DFT results

* Ga2MgCa5 (Fmmm), cadmium-for-calcium substitution (Cd_Ca) (14-fold site), 1 in 20: r2SCAN+SOC (remark: doubtful: it includes the strain energy of another functional's geometry) substitutional energy 0.07 eV